Simulation summary

Q: What does a learned potential, on slabs that it relaxed and DFT didn't give for orthorhombic Ba3WN4 in Pbca (face: (1 0 2))?
A: The area-weighted surface energy of the Wulff shape (MLIP-relaxed slabs, no DFT relaxation) is 0.76 J m⁻², the surface area share of the dominant form in the equilibrium morphology (slabs relaxed by ML potential, not DFT) is 49 %, the equilibrium crystal shape (ECS) flatness (slabs relaxed by ML potential, not DFT) is 1.178, the Wulff shape elongation (MLIP-relaxed slabs, no DFT relaxation) is 1.17, the ECS sphericity from MLFF-relaxed slabs without DFT relaxation is 0.87 and the area fraction of {102} facets in the Wulff shape (MLIP-relaxed slabs, no DFT relaxation) is 9 %.

Task: estimate the r2SCAN result for La3Ni2B2N3 in I4/mmm.
Answer: formation energy -1.1 eV atom⁻¹

Task: estimate the r2SCAN+rVV10 result for tetragonal Ni4Pt5 in I4/mmm.
Answer: theoretical density 16.89 g/cm³, formation energy with respect to competing phases 1 meV atom⁻¹, atomization energy per atom 5.71 eV atom⁻¹ and electronic density of states at the Fermi level N(EF) 0.90 per eV per atom

Task: estimate the r2SCAN result for tetragonal Rh5Pt2 in I4/mmm.
Answer: cell volume per atom 14 Å3/atom

Q: What does r2SCAN give for δ-titanium(II) hydride (remark: the magnetic order is undecided)?
A: The net magnetization is 0.1 μB/atom.

Task: estimate the HSE06 result for Mg4TeSe3 in P-43m.
Answer: calculated minimum direct energy gap 3.02 eV and calculated band-gap energy (incl. SOC) 2.81 eV

Q: What does r2SCAN+rVV10 give for orthorhombic Sr3CuAu2 (101) in Pnma?
A: The work function φ is 2.7 eV.

Task: estimate the r2SCAN result for triclinic Li5Mn6O12 in P1.
Answer: largest local moment 3.20 Bohr magnetons, saturation magnetic polarisation Js 0.00 T and energy by which FM order is favored over the best competing order -71 meV per magnetic atom

Task: estimate the PBEsol result for tetragonal NbGeAs in P4/nmm.
Answer: formation energy -0.5 eV atom⁻¹

Q: What does HSE06 give for monoclinic BaMg3GeN4 in Cm?
A: The formation energy is -0.7 eV atom⁻¹.

Q: What does HSE06 give for monoclinic ordered Ba0.2Sr0.8O in C2/m?
A: The minimum vertical separation between the two lowest conduction bands near the CBM (HSE06, up to 5 eV) is 1.60 eV.

Q: What does HSE06 give for orthorhombic Pt15IrSe16 in Fmmm?
A: The calculated bandgap is 0.9 eV.

Q: What does r2SCAN+rVV10 give for monoclinic Hf3Zn2Ga10Al in C2?
A: The theoretical density is 8.69 g/cm³, the formation energy with respect to competing phases is 44 meV atom⁻¹, the atomization energy per atom is 3.88 eV atom⁻¹ and the electronic density of states at the Fermi level N(EF) is 0.25 per eV per atom.

Q: What does r2SCAN give for orthorhombic CdIn2Br4 (110) in Pbam?
A: The surface energy per unit area is 0.1 J m⁻².

Q: What does r2SCAN give for interstitial oxygen in tetragonal MnFe7 in I4/mmm (remark: with a doubt in its output)?
A: The binding energy of a single interstitial O atom is 1.97 eV.

Q: What does r2SCAN+rVV10 give for the (10-2) surface of Al2Te4O11 in P21/c (atoms: as cut)?
A: The ionisation potential from a semi-local functional is 6.91 eV and the electron affinity χ from a semilocal functional is 3.74 eV.

Q: What does r2SCAN give for trigonal Sc2CoCuSn2 (10-12) in P3m1 (remark: on the Co side of (10−12), next to Co and Sc)?
A: The DFT-r2SCAN energy of side-by-side CH4 dissociation products is -0.26 eV.

Measurements on HfO2 (PbCl2 type, Pnma) find a bulk modulus of 340 GPa.
Task: estimate the r2SCAN+rVV10 result for rutile hafnium(IV) oxide in P42/mnm.
Answer: incompressibility 232 GPa

Q: What does r2SCAN+rVV10 give for tetragonal MgGa2GeN4 in I-42m?
A: The theoretical density is 5.28 g/cm³, the formation energy with respect to competing phases is 23 meV atom⁻¹ and the atomization energy per atom is 4.60 eV atom⁻¹.

Task: estimate the r2SCAN result for Pt7Sn8WS8 in P1.
Answer: net magnetization 0.0 μB/atom

Q: What does the study of a defect (r2SCAN+rVV10, against HSE06's band edges) give for an antimony-for-tellurium substitution in trigonal ordered MgTe0.8Se0.2 in P3m1?
A: The defect formation energy at mid-gap under the most favorable growth conditions is 1.11 eV.

Task: estimate the r2SCAN result for shandite-type Pd3Tl2S2.
Answer: cell volume per atom 20 Å3/atom

Task: estimate the the study of a defect (r2SCAN, against HSE06's band edges) result for a silver-for-cadmium substitution in tetragonal ordered Mg0.5Cd0.5SiP2 in I-4.
Answer: defect formation energy at mid-gap under the most favorable growth conditions 0.41 eV and defect formation energy at mid-gap on the lowest-energy site under the most favorable growth conditions 0.41 eV

Q: What does r2SCAN give for tetragonal Zr2Rh5ZnB2 in P4/mbm?
A: The formation energy is -0.8 eV atom⁻¹.